Formula, Space group, System, Method, Remark, Calculated band gap [eV]
Cu2CoSiSe2Te2, #5, -, r2SCAN, not the ground state, 0.17
Pt3Mg, Cmmm, -, r2SCAN, -, 0.00
Na2CaGeCl6, R3, "-2.25% biaxial strain in the (0001) plane, other dimensions held", r2SCAN, -, 4.38
Ti2As, #129, on the lattice of Sc2As, r2SCAN, -, 0.00
InGa3As2Sb2, Amm2, -, PBEsol+D3, -, 0.00
Al4S4BrClI2, #1, -, GW (G0W0@r²SCAN), -, 4.07
ScInCdSe3, #63, on the lattice of ScInZnSe3, r²SCAN0, -, 2.50
Zr2TaRh9, #164, -, PBEsol, -, 0.00